Simulation summary

orthorhombic Pd$_{3}$Co$_{3}$Fe in Imm2, no. 44 / r²SCAN (remark: doubtful: it relaxed to a cell whose proportions differ from the given one's by over 8%) / N(E) within ~0.2 eV of E$_{F}$: 0.695 states/eV per atom / spin polarisation of the electronic states near the Fermi level: -64.25 % / maximum local spin moment: 3.241 μB
Co2Sn3 in P63/mmc, (0001) surface, 18.9 Å film / optB86b-vdW / N(E) within ~0.2 eV of E$_{F}$: 0.722 states/eV per atom
rhombohedral PtIr$_{3}$(11$\bar{2}$0) slab in R$\bar{3}$m, no. 166, 5.5 Å film / r²SCAN / N(E) within ~0.2 eV of E$_{F}$: 1.531 states/eV per atom
L10 NiCo / rMGGAC / N(E) within ~0.2 eV of E$_{F}$: 1.090 states/eV per atom / average v$_{F}$: 3.212 10⁵ m/s / spin polarisation of the electronic states near the Fermi level: -76.59 % / maximum local spin moment: 2.014 μB; vs measured: NiCo (Fm-3m): ordered moment = 1.8 μB (for Co, neutron diffraction)
Pd$_{2}$Ti, (001) slab, about 9 Å thick / PBEsol / N(E) within ~0.2 eV of E$_{F}$: 1.007 states/eV per atom
orthorhombic Ni$_{3}$PtFe$_{3}$Mn(010) slab in Imm2, no. 44, 9.0 Å film / HISS / N(E) within ~0.2 eV of E$_{F}$: 0.175 states/eV per atom / spin polarisation of the electronic states near the Fermi level: 25.40 % / maximum local spin moment: 4.490 μB
Al4Si in I4/m / TM / N(E) within ~0.2 eV of E$_{F}$: 0.397 states/eV per atom
hexagonal In$_{3}$AgPt$_{2}$Y$_{3}$(10$\bar{1}$0) slab in P$\bar{6}$2m, no. 189, 6.7 Å film / r²SCAN / N(E) within ~0.2 eV of E$_{F}$: 0.805 states/eV per atom
orthorhombic TiZrAs$_{2}$Te$_{2}$(100) slab in Imm2, no. 44, 5.4 Å film / HISS / N(E) within ~0.2 eV of E$_{F}$: 0.299 states/eV per atom
tetragonal Ni$_{2}$Zr$_{2}$Sc(100) slab in P4/mbm, no. 127, 14.5 Å film / r²SCAN / N(E) within ~0.2 eV of E$_{F}$: 0.903 states/eV per atom
monoclinic Ag$_{2}$Te$_{2}$S(010) slab in C2/m, no. 12, 8.5 Å film / r²SCAN / N(E) within ~0.2 eV of E$_{F}$: 0.395 states/eV per atom
Sc2SiSe in R-3m, (11-20) surface, 11.3 Å film / HSE06 / N(E) within ~0.2 eV of E$_{F}$: 0.181 states/eV per atom
Ag8In3 in C2/m, (100) surface, 4.5 Å film / HSE06 / N(E) within ~0.2 eV of E$_{F}$: 0.311 states/eV per atom
tetragonal Zn$_{2}$Pd$_{5}$Mg(100) slab in I4/mmm, no. 139, 4.1 Å film / r²SCAN / N(E) within ~0.2 eV of E$_{F}$: 0.184 states/eV per atom
IrRh2Al3 in P4/mmm / r²SCAN+SOC / N(E) within ~0.2 eV of E$_{F}$: 0.245 states/eV per atom
Sn$_{6}$Fe$_{4}$Y, (001) slab, about 9 Å thick (on the ordered crystal's own axes), with Pb for the outermost Sn / HISS / N(E) within ~0.2 eV of E$_{F}$: 0.264 states/eV per atom / spin polarisation of the electronic states near the Fermi level: 3.83 % / maximum local spin moment: 2.979 μB
RuIr in I41/amd, (110) surface, 8.1 Å film / r²SCAN / N(E) within ~0.2 eV of E$_{F}$: 1.178 states/eV per atom
In2PSb in P-3m1, (10-10) surface, 6.9 Å film / HISS (remark: doubtful) / N(E) within ~0.2 eV of E$_{F}$: 0.268 states/eV per atom
tetragonal Au$_{3}$Ni$_{4}$ in I4/mmm, no. 139 / BEEF-vdW / N(E) within ~0.2 eV of E$_{F}$: 1.134 states/eV per atom / spin polarisation of the electronic states near the Fermi level: -67.59 % / maximum local spin moment: 0.519 μB
Mg3Y3Zn2Al in P-62m, (10-10) surface, 6.6 Å film / HISS / N(E) within ~0.2 eV of E$_{F}$: 0.750 states/eV per atom
Bi2AsTe in R-3m, (10-10) surface, 7.8 Å film / HSE06 (remark: doubtful) / N(E) within ~0.2 eV of E$_{F}$: 0.390 states/eV per atom
tetragonal ZnNi$_{2}$V(110) slab in P4/mmm, no. 123, 9.0 Å film / mBEEF / N(E) within ~0.2 eV of E$_{F}$: 0.719 states/eV per atom
orthorhombic InNi$_{2}$Zr$_{2}$(110) slab in Cmmm, no. 65, 11.3 Å film / HSE06 / N(E) within ~0.2 eV of E$_{F}$: 0.569 states/eV per atom
monoclinic Fe$_{2}$YLaCGe$_{2}$ in Cm, no. 8 / PBEsol / N(E) within ~0.2 eV of E$_{F}$: 0.533 states/eV per atom / isotropic shear modulus μ (Hill approximation): 63.59 GPa / VRH-averaged elastic modulus E: 160.3 GPa / Voigt-Reuss-Hill Poisson ratio ν$_{VRH}$: 0.261 / isotropic aggregate V$_{P}$: 5.267 km s⁻¹ / polycrystalline transverse sound velocity: 2.996 km s⁻¹
orthorhombic AgRu$_{5}$Y$_{6}$(001) slab in Immm, no. 71, 7.2 Å film / r²SCAN+D3(BJ)+SOC / N(E) within ~0.2 eV of E$_{F}$: 1.097 states/eV per atom
tetragonal Nb$_{2}$Se in P4/nmm, no. 129 / rev-vdW-DF2 / N(E) within ~0.2 eV of E$_{F}$: 0.654 states/eV per atom
Sr2PtNiO6 in R-3, (11-20) surface, 8.3 Å film / r²SCAN / N(E) within ~0.2 eV of E$_{F}$: 0.731 states/eV per atom
NbCuAl in I4mm, (100) surface, 4.3 Å film / HISS / N(E) within ~0.2 eV of E$_{F}$: 0.364 states/eV per atom
Pd$_{2}$Cr$_{3}$, (110) slab, about 8 Å thick, with V for the outermost Cr / vdW-DF-C09 / N(E) within ~0.2 eV of E$_{F}$: 0.951 states/eV per atom
AlRh$_{2}$Nb, (110) slab, about 8 Å thick, with Ga for the outermost Al / r²SCAN / N(E) within ~0.2 eV of E$_{F}$: 0.843 states/eV per atom
hexagonal BiAuSr(11$\bar{2}$0) slab in P$\bar{6}$m2, no. 187, 14.3 Å film / HLE17 / N(E) within ~0.2 eV of E$_{F}$: 0.158 states/eV per atom
In3Se2 in Fdd2, (100) surface, 9.1 Å film / r²SCAN / N(E) within ~0.2 eV of E$_{F}$: 0.351 states/eV per atom